Simulation summary

| Compound | Space group | System | Functional | Directionally averaged tensile surface stress [N/m] |
|---|---|---|---|---|
| cubic Fe<sub>2</sub>Sc | No. 227 | (111)-oriented surface, a half layer of Fe termination above Sc | r²SCAN | 1.8 |
| tetragonal MgP<sub>2</sub> | No. 96 | (001)-oriented surface, Mg termination above P | r²SCAN | 0.2 |
| ScFe4Si2 | Pnnm | (100) surface, ending in half a plane of Sc over Fe | r²SCAN | 1.0 |
| NaCl-type lanthanum monotelluride | - | (111)-oriented surface, a half layer of Te termination above La | r2SCAN+rVV10 | 0.7 |
| cubic WTi<sub>3</sub> | No. 225 | (111)-oriented surface, a half layer of Ti termination above Ti and W | r²SCAN | 2.3 |
| rhombohedral Sc<sub>2</sub>Rb<sub>3</sub>Cl<sub>9</sub> | No. 167 | (10-11)-oriented surface, Cl (out of RbCl<sub>3</sub>) termination above RbCl<sub>2</sub> (out of RbCl<sub>3</sub>), Sc, Cl, RbCl, Cl, Sc, RbCl<sub>3</sub>, RbCl<sub>3</sub> and Sc | r2SCAN+rVV10 | 0.2 |
| LiCa2InGe2 | Pnma | (100) surface, ending in Li (out of LiCa) over Ca (out of LiCa) and CaIn | r²SCAN | 0.4 |
| trigonal InGeTe<sub>3</sub> | No. 162 | (10-13)-oriented surface, Te termination above Te, a half layer of Ge, Te, In, Te and Te | r2SCAN+rVV10 | 0.2 |
| Pr2AlGe6 (001) surface | C2/m | terminated by 4 Ge over Al | r²SCAN | 1.3 |
| orthorhombic CuZrHfSi<sub>4</sub> | No. 63 | (010)-oriented surface, Si termination above Hf | r²SCAN | 0.6 |
| monoclinic Fe<sub>2</sub>Y<sub>2</sub>Si<sub>2</sub>C | No. 12 | (100)-oriented surface, a half layer of C termination above Y | r²SCAN | 1.3 |
| cubic perovskite NbBaO<sub>3</sub> | - | (111)-oriented surface, a half layer of Nb termination above BaO<sub>3</sub> | r²SCAN | -1.7 |
| cubic GaNi<sub>2</sub>Sc | No. 225 | (100)-oriented surface, a half layer of Ni termination above ScGa | r²SCAN | 1.4 |
| trigonal Sn<sub>2</sub>Ti<sub>6</sub>N | No. 164 | (10-10)-oriented surface, TiSn termination above 2 Ti | r²SCAN | 2.2 |
| La3Al11 | Immm | (100) surface, ending in La3Al11 over La3Al11 | r²SCAN | 1.7 |
| rhombohedral InBiS<sub>2</sub> | No. 166 | (0001)-oriented surface, a half layer of Bi termination above S | r2SCAN+rVV10 | -0.5 |
| L12 Ni3Pt | Pm-3m | (111) surface, ending in Ni3Pt over Ni3Pt | r²SCAN | 2.2 |
| alpha-AgSbS2 | C2/c | (101) surface, ending in half a plane of Ag over S | r²SCAN | 0.2 |
| orthorhombic Al<sub>5</sub>Ir<sub>6</sub>Mn | No. 65 | (001)-oriented surface, a half layer of MnAl<sub>2</sub> termination above 3 Ir | r²SCAN | 3.5 |
| tetragonal Mn<sub>4</sub>BaO<sub>8</sub> | No. 87 | (110)-oriented surface, a half layer of O termination above a half layer of Ba, a half layer of O and Mn | r²SCAN | 1.0 |
| monoclinic Pd<sub>2</sub>RhSc<sub>8</sub> | No. 12 | (010)-oriented surface, Pd2RhSc8 termination above Pd2RhSc8 | r²SCAN | 0.9 |
| L21 VFe<sub>2</sub>Si | - | (100)-oriented surface, a half layer of Fe termination above VSi | r²SCAN | 3.4 |
| orthorhombic AuCa<sub>2</sub> | No. 62 | (001)-oriented surface, Ca termination above Au, Ca and Ca | r²SCAN | 0.3 |
| tetragonal lanthanum nickel borocarbide (LaNi<sub>2</sub>B<sub>2</sub>C) | No. 139 | (112)-oriented surface, B termination above LaNi<sub>2</sub>C | r²SCAN | 1.2 |